DFT results

* Ge2 N4 Si1 in I-42d, biaxially strained by -2.25% in the (100) plane: PET-OMAD-S (machine-learned potential) energy relative to the unstrained cell 9.351 meV/atom, mean in-plane stress, positive in tension -6.125 GPa
* ZrTi3Si3Ge in Pm, +0.75% biaxial strain in the (010) plane: PET-OMAD-S (machine-learned potential) energy relative to the unstrained cell 1.361 meV/atom, mean in-plane stress, positive in tension 1.854 GPa
* MgZn2O3 in Cm, +2% biaxial strain in the (001) plane, other dimensions held: PET-OMat-S (machine-learned potential) energy relative to the unstrained cell 8.575 meV/atom, mean in-plane stress, positive in tension 5.354 GPa
* O6 Os1 Tc1 in P4/mmm, +0.5% uniaxial strain parallel to [001]: PET-OMAD-S (machine-learned potential) energy relative to the unstrained cell 0.540 meV/atom, uniaxial stress, positive in tension 2.708 GPa
* WS2 (tungsten disulfide) in P63/mmc, +1% uniaxial strain parallel to [11-20]: DFT (PBE) (remark: doubtful: it includes the strain energy of another functional's geometry) energy relative to the unstrained cell -1.508 meV/atom
* Si4C3Ge in Cm, -1.5% uniaxial strain along [100]: MACE-MPA-0 (machine-learned potential) energy relative to the unstrained cell 1.833 meV/atom, uniaxial stress, positive in tension -3.025 GPa
* Al6 In1 N8 Sc1 in R-3m, biaxially strained by -1% in the (0001) plane: PET-OMAD-S+D3(BJ) (machine-learned potential) energy relative to the unstrained cell 3.442 meV/atom, mean in-plane stress, positive in tension -6.264 GPa
* zinc-blende InSb in F-43m, +2% uniaxial strain along [110]: MACE-MPA-0 (machine-learned potential) energy relative to the unstrained cell 1.978 meV/atom, uniaxial stress, positive in tension 0.870 GPa
* Ba2 O6 Sn1 Ti1 in Fm-3m, biaxially strained by +1% in the (001) plane: DFT (PBE) energy relative to the unstrained cell 2.227 meV/atom, mean in-plane stress, positive in tension 2.753 GPa
* Cd1 Mg3 O4 in Pm-3m, biaxially strained by -1% in the (001) plane: PET-OMat-S (machine-learned potential) energy relative to the unstrained cell 1.736 meV/atom, mean in-plane stress, positive in tension -2.590 GPa
* C5 Hf6 in C2/m, biaxially strained by +0.8% in the (001) plane: PET-MAD-S 1.6 (machine-learned potential) energy relative to the unstrained cell 2.200 meV/atom, mean in-plane stress, positive in tension 3.177 GPa
* Al3 As5 Ga2 in I-4m2, biaxially strained by -0.8% in the (001) plane: GFN1-xTB (tight binding) energy relative to the unstrained cell 0.740 meV/atom, mean in-plane stress, positive in tension -0.660 GPa